| compound | symmetry | system | functional | remark | result |
|---|---|---|---|---|---|
| HfTiN2 | P-6m2, No. 187 | - | r2SCAN | - | volume 10.6 Å³/atom |
| NbSe2 | - | 2D form, +0.75% biaxial strain in its plane | PBE | - | lowest optical phonon at the zone centre (negative if imaginary) 122.0 cm⁻¹ |
| C15 KBi2 | - | - | LDA | - | bulk modulus 36 GPa |
| Hg2AsCl | R3m, No. 160 | - | PBE+D3(BJ) | without LO-TO splitting | highest zone-center phonon frequency 187 cm-1 |